First-principles data

bixbyite indium(III) oxide (Ia-3), interstitial O paired with substitutional Si on the In site, charge +2, spin 1/2, on the In site with 6 O at a mean 2.19 Å, about C1 symmetry, nucleus: In with 6 O at 2.11 to 2.21 Å, 4.47 Å from the atom with the most spin | PBEsol on HSE06 geometries (remark: the isotropic part lacks core polarization) | isotropic ¹¹⁵In hyperfine coupling a: -22.1 MHz | axial ¹¹⁵In hyperfine coupling b (A∥ = a + 2b): 2.07 MHz
IGZO (P2/m), Zn antisite on the Ga site paired with substitutional Mg on the Zn site, Ga and Zn ordered in rows, charge 0, spin 1/2, about C1 symmetry, nucleus: In with 6 O at 2.16 to 2.21 Å, 4.61 Å from the atom with the most spin | DD-PBE0 on HSE06 geometries (remark: the isotropic part lacks core polarization) | isotropic ¹¹⁵In hyperfine coupling a: -11.9 MHz | axial ¹¹⁵In hyperfine coupling b (A∥ = a + 2b): 0.45 MHz